According to MS-B86bl, RuMo₃CN (Imm2) has a computed energy band gap of 0.0 eV. At the PBEsol level, ZrSi₂O₆ (P-31m) shows a static dielectric constant κ of 19.